Simulation summary

Cl3FeRb (space group Pm-3m, No. 221), uniaxially strained by -0.75% along [001]; DFT-PBEsol; D$_{calc}$ 3.602 g cm⁻³; mean nearest-neighbour (NN) spacing 2.622 Å; d$_{min}$(Rb–first shell) 3.425 Å; distance from Rb to its farthest first-shell neighbor 3.442 Å; mean transverse strain ε$_{trans}$ 0.227 %
ordered AgGaSe$_{1.5}$S$_{0.5}$ (space group Fmm2); DFT-r2SCAN; heat of formation -0.40 eV/atom
CoNi$_{2}$Cu$_{2}$Al$_{5}$ (space group P4mm); PET-OMat-S (machine-learned potential); lowest ω$_{opt}$(Γ) (< 0 if imaginary) 86.61 cm^-1
C6H18F2N2Pd (space group C2/m); r2SCAN+rVV10+SOC; calculated minimum vertical band gap 2.570 eV
Ag2CuAl3 (space group P3m1); PET-MAD-S 1.6 (machine-learned potential); heat of formation 0.00 eV/atom
C$_{4}$F$_{6}$ (space group R$\bar{3}$m), +3% biaxial strain in the (0001) plane, other dimensions held; rVV10 (remark: without LO-TO splitting); highest optical phonon frequency at Γ 2316 cm^-1
SrAl2P2 (space group P63/mmc); DFT (LDA); elastic tensor component C$_{44}$ 41.40 GPa; Voigt-Reuss-Hill Poisson ratio ν$_{VRH}$ 0.232; polycrystalline longitudinal elastic wave velocity v$_{l}$ 6.466 km/s; polycrystalline shear wave velocity 3.822 km/s; elastic-constant Debye temperature T$_{D}$ 450.3 K
Mg$_{2}$Sc$_{3}$AlO$_{8}$ (space group R$\bar{3}$m); LAK (remark: doubtful: it includes the strain energy of another functional's geometry); heat of formation -3.49 eV/atom
Ca$_{2}$Ti$_{2}$As$_{2}$OCl$_{2}$ (space group I4/mmm), -1.5% biaxial strain in the (001) plane; DFT-r2SCAN; total magnetic moment per atom 0.14 Bohr magnetons per atom
LaCoSi$_{2}$ (space group Cmcm); DFT-r2SCAN; lattice constant a 4.233 Å; b lattice parameter 16.55 Å; length of lattice vector c 4.084 Å; D$_{calc}$ 5.895 g cm⁻³; mean nearest-neighbour (NN) spacing 2.501 Å
Te2O2SeS (space group Pm), +1% biaxial strain in the (001) plane; HSE06+D3; calculated minimum vertical band gap 2.319 eV; median of the energy distribution of optical transitions 5.166 eV
PbZrN2 (space group R-3m); DFT-HSE06; calculated band gap 0.58 eV